calcium fluoride (CaF2) (Fm-3m), substitutional hafnium on the calcium site, 1-in-8 replacement / hybrid DFT (HSE06) / calculated largest gap near E_F 8.009 eV / calculated gap between the highest occupied and lowest unoccupied levels 0.905 eV / net spin magnetization integrated over the cell 2 μB; vs measured: undoped CaF2 (Fm-3m): band gap 11.6 eV (band edge from absorption shoulder above the 11.2 eV exciton peak, VUV optical spectroscopy)